First-principles data

compound; space group; system; theory; remark; result
IrRh2Zn; I4/mmm; -; r²SCAN; -; "cell parameter a 3.816 Å; c lattice constant 7.561 Å"
Nb2MoCN2; P3m1; Pb at the Nb position (next to 3 C and 3 N), 1/8 substitution; r²SCAN; -; N(E) within ~0.4 eV of EF 0.172 states/eV per atom
MgYSn2; P4/mmm; -; r2SCAN+SOC; -; N(E) within ~0.4 eV of EF 0.465 states/eV per atom
Nb2CSe2; -; P at the C position in a sheet, 1/9 substitution; r²SCAN; -; electron work function 5.1 eV
FeCoPd2AsP; I212121; -; BLYP; -; N(E) within ~0.4 eV of EF 0.746 states/eV per atom
2H-tantalum diselenide; -; Te at the Ta position, 1/8 substitution; rVV10; -; energy of substitution 3.5 eV
Fe3Si4; C2/m; (001) surface, 8.9 Å film; HSE; doubtful: it includes the strain energy of another functional's geometry; surface energy σ 1.6 J m⁻²
CdSrCa3O5; Cm; -; SevenNet-l3i5 (machine-learned potential); -; "transverse acoustic velocity vT in polycrystalline form 3.540 km/s; ΘD (elastic) 477.6 K"
V5W4Cr (101); P4/mmm; t_film = 11.8 Å; r²SCAN; -; "average nearest-neighbor distance ⟨dNN⟩ 2.535 Å; geometric slab thickness excluding atomic radii 11.04 Å; closest atom–atom distance 2.307 Å"
C49 hafnium digermanide (100); -; t_film = 3.8 Å; r²SCAN; -; surface energy σ 1.6 J m⁻²
Ti4CoZn3 (110); P4/mmm; t_film = 4.3 Å; HSEsol; doubtful: it includes the strain energy of another functional's geometry; surface energy σ 1.7 J m⁻²
BaCaTe4; P4/nbm; -; GGA-PBEsol; without LO-TO splitting; highest Γ-point phonon frequency 180 1/cm
Cd2SPo; I-42d; Se at the Po position, 1/8 substitution; PET-MAD-S 1.6 (machine-learned potential); -; energy of substitution -0.8 eV
Ga2AlN2As; P3m1; S at the As position (next to 1 Al and 3 Ga), x_S = 25%; r²SCAN; doubtful: the cells may differ in a second way, such as a distortion that only some of them made, so their differences needn't come from the stated change; "mean dopant–neighbour distance over the 4 closest atoms 2.377 Å; ΔV/V (per-atom volumes) 3.032 %"
Sr5N2Se2; C2/m; -; GGA-PBEsol; doubtful; static k value 19
GeTe (germanium monotelluride); P4/m; (100)-oriented surface, t_film = 11.1 Å; r²SCAN; -; ionization potential 4.7 eV